Simulation summary

DFT-LDA run on CuNb2 in P4/nmm finished: theoretical band gap = 0.0 eV
HSE run on Cl6Li2RbY in R-3, pressure: 4 GPa finished: theoretical band gap = 6.6 eV
ωB97X run on InAl2N3 in P-3m1, at 6 GPa finished: theoretical band gap = 8.9 eV
optB88-vdW run on CsLi2O4RbZn2 in C222, -1% uniaxial deformation along [001] finished: theoretical band gap = 2.5 eV
HSE03 run on AtPSr2 in R-3m finished: theoretical band gap = 2.2 eV
optB86b-vdW run on AlAs finished: theoretical band gap = 1.5 eV [lab value: band gap 2.17 eV (300 K, indirect)]
GGA-PBEsol run on Si4TiW in F222 finished: theoretical band gap = 0.0 eV
HSE run on ZrAuIn in F-43m, -2.25% biaxial strain in the (111) plane, other dimensions held finished: theoretical band gap = 0.7 eV
GW (G₀W₀@HSE06) run on CaCl4InTl in Cm finished: theoretical band gap = 5.1 eV
PBEsol+DMFT run on GaVO4 in Cmcm finished: theoretical band gap = 3.9 eV
HSE run on AlKSi in P63/mmc finished: theoretical band gap = 0.9 eV
HSE run on Nb5S6Ta in P-31m, +2% biaxial strain parallel to (0001) finished: theoretical band gap = 0.0 eV
r²SCAN run on InAlN2 in R-3m, -0.8% biaxial strain in the (11-20) plane finished: theoretical band gap = 2.6 eV [lab value: Al0.5In0.5N (alloy, wurtzite, P63mc): optical gap 2.56 eV (film, sputtered on sapphire, degenerate n-type 10^20-10^21 cm-3, Burstein-Moss shifted)]
HSE run on AgAu2Si in R-3m finished: theoretical band gap = 0.0 eV
MS2 run on In2Ga2N3As in Pmm2, +3.6% biaxial strain in the (010) plane finished: theoretical band gap = 0.0 eV
HSE run on LaIrCu in P-6m2 finished: theoretical band gap = 0.0 eV
DFT-LDA run on AlInPSb in Pmm2, -2% biaxial strain parallel to (001) finished: theoretical band gap = 0.3 eV
HSE12s run on Au3Si in P63/mmc finished: theoretical band gap = 0.0 eV
r²SCAN run on O6SnSr2Ti in C2/m finished: theoretical band gap = 3.6 eV
HISS+SOC run on HfO8PbSr4 in P2/m, [001]–[010] shear strain: +6.75% finished: theoretical band gap = 4.3 eV
PBEsol+DMFT run on RhTa2W in Fm-3m finished: theoretical band gap = 0.0 eV
evGW0@PBEsol run on C3Ga4 in R-3m, under biaxial strain of +1.6% in the (0001) plane, other dimensions fixed finished: theoretical band gap = 1.0 eV
HSE run on CaCu2In in Fm-3m finished: theoretical band gap = 0.0 eV
GGA-PBEsol run on CuInPt2 in Fm-3m finished: theoretical band gap = 0.0 eV
SCAN run on C3NbTa2W in R3m finished: theoretical band gap = 0.0 eV
HSE12s run on Pd3Pt in Pmm2 (remark: doubtful) finished: theoretical band gap = 0.0 eV
optB86b-vdW run on NbWSe2Te2 in P3m1 finished: theoretical band gap = 0.0 eV
HSE12s run on Li4AgCl5 in R3m, +1% uniaxial strain along [1-100] finished: theoretical band gap = 4.4 eV
rVV10 run on ordered TiS1.25Te0.75 in P3m1 finished: theoretical band gap = 0.0 eV
HSE run on Pb3Ge2HgTe6 in C2/m finished: theoretical band gap = 0.0 eV
r²SCAN+SOC run on Al2Ba2Pt in R-3m finished: theoretical band gap = 0.0 eV
HSE run on As2Na4Zn in R-3m finished: theoretical band gap = 1.2 eV